crystal; case; method; remark; result
compacted SiO₂ glass; reaction Si-O + NH3 → Si-NH2 + H-O of one molecule with one Si-O bond, at one 1.65 Å bond picked for a low transition state, with the attacked Si bonded to 4 O, and the leaving O to 2 Si at an angle of 123° to the bond; transition-state theory on r2SCAN+rVV10; "not checked against measurements; the glass is a bond-switching model; no tunnelling or back reaction"; log10 of the frequency factor in s⁻¹ at 900 °C, zero-point term included 13.5
Nb₂O₅ in the amorphous state; reaction Nb-O + CH3OH → Nb-OCH3 + H-O of one molecule with one Nb-O bond, at one 3.39 Å bond picked for a low transition state, with the attacked Nb bonded to 5 O, and the leaving O to 2 Nb at angles of 113° and 134° to the bond; transition-state theory on r2SCAN+rVV10; "not checked against measurements; a learned potential made the glass; other bonds change too; rough, as the saddle's unstable mode wasn't resolved; the attacked bond doesn't fully break; no tunnelling or back reaction"; "log10 of the frequency factor in s⁻¹ at 25 °C, zero-point term included 13.9; log10 of the frequency factor in s⁻¹ at 400 °C, zero-point term included 13.4; log10 of the frequency factor in s⁻¹ at 900 °C, zero-point term included 13.3"
amorphous SiO₂ with one OH group per six Si atoms (Si₃₆O₇₅H₆ model); reaction Si-O + H2S → Si-SH + H-O of one molecule with one Si-O bond, at one 1.61 Å bond picked as typical, with the attacked Si bonded to 4 O, and the leaving O to 2 Si at an angle of 150° to the bond; transition-state theory on r2SCAN+rVV10; "not checked against measurements; the glass is a bond-switching model; no tunnelling or back reaction"; log10 of the frequency factor in s⁻¹ at 900 °C, zero-point term included 10.6
organosilicate glass (SiCOH) with one methyl group to three Si (modelled as Si30C10O55H30); reaction Si-O + H2S → Si-SH + H-O of one molecule with one Si-O bond, at one 1.63 Å bond picked for a low product, with the attacked Si bonded to 3 O and 1 C, and the leaving O to 2 Si at an angle of 151° to the bond; transition-state theory on r2SCAN+rVV10; "not checked against measurements; the glass is a bond-switching model; no tunnelling or back reaction"; log10 of the frequency factor in s⁻¹ at 900 °C, zero-point term included 12.5
TiSi₂O₆ in the amorphous state; reaction Ti-O + NH3 → Ti-NH2 + H-O of one molecule with one Ti-O bond, at one 1.82 Å bond picked for a low transition state, with the attacked Ti bonded to 6 O, and the leaving O to 1 Si and 1 Ti at an angle of 140° to the bond; transition-state theory on r2SCAN+rVV10; "not checked against measurements; a learned potential made the glass; other bonds change too; includes the molecule's move from another atom, where it may react more easily; the attacked bond doesn't fully break; no tunnelling or back reaction"; "log10 of the frequency factor in s⁻¹ at 25 °C, zero-point term included 14.2; log10 of the frequency factor in s⁻¹ at 400 °C, zero-point term included 13.1; log10 of the frequency factor in s⁻¹ at 900 °C, zero-point term included 12.8"
silicon-rich hydrogenated amorphous silicon nitride (SiN:H) with 13% H (modelled as Si52N56H16); reaction Si-H + H2 → Si-H + H2 of one molecule with one Si-H bond, at one 1.49 Å bond picked for a low transition state, with the attacked Si bonded to 1 H, 2 N and 1 Si, and the leaving H to 1 Si; transition-state theory on r2SCAN+rVV10; "not checked against measurements; the glass is a bond-switching model; other bonds change too; no tunnelling or back reaction"; log10 of the frequency factor in s⁻¹ at 900 °C, zero-point term included 9.9
organosilicate glass (SiCOH) with CH2 as a quarter of its bridges (modelled as Si32C16O48H32); reaction Si-C + HBr → Si-Br + H-C of one molecule with one Si-C bond, at one 1.84 Å bond picked as typical, with the attacked Si bonded to 3 O and 1 C, and the leaving C to 2 H and 2 Si at angles of 110°, 110° and 110° to the bond; transition-state theory on r2SCAN+rVV10; "not checked against measurements; the glass is a bond-switching model; no tunnelling or back reaction"; log10 of the frequency factor in s⁻¹ at 900 °C, zero-point term included 12.1
Hf₂Si₂O₅N₂ in the amorphous state; reaction Hf-O + H2 → Hf-H + H-O of one molecule with one Hf-O bond, at one 2.33 Å bond picked as typical, with the attacked Hf bonded to 5 O and 2 N, and the leaving O to 1 Si and 2 Hf at angles of 87° and 108° to the bond; transition-state theory on r2SCAN+rVV10; "not checked against measurements; a learned potential made the glass; includes the molecule's move from another atom, where it may react more easily; the attacked bond doesn't fully break; no tunnelling or back reaction"; "log10 of the frequency factor in s⁻¹ at 25 °C, zero-point term included 13.8; log10 of the frequency factor in s⁻¹ at 400 °C, zero-point term included 13.2; log10 of the frequency factor in s⁻¹ at 900 °C, zero-point term included 13.0"